Compound & Symmetry & Case & Theory & Result & measured \\
\hline
kalsilite (AlKSiO$_4$) & P6$_3$, hexagonal & -1% biaxial strain in the (11-20) plane & DFT-PBEsol & lattice constant a 5.127 Å; lattice constant c 8.719 Å; density 2.626 g/cm³; mean distance to the nearest neighbour 1.825 Å; shortest distance from K to its first shell of neighbours 2.910 Å; longest distance from K to its first shell of neighbours 2.979 Å & unstrained AlKSiO4 (kalsilite, hexagonal, P63): a = 5.16, c = 8.703 Å, density 2.61 g/cm³ (specific gravity of mineral) \\
Ti$_2$SiGe & C2/m, monoclinic & +1% biaxial strain in the (001) plane & DFT-PBEsol & lattice constant a 5.723 Å; lattice constant b 7.612 Å; lattice constant c 2.816 Å; density 5.414 g/cm³; mean distance to the nearest neighbour 2.626 Å; shortest distance from Ge to its first shell of neighbours 2.626 Å & - \\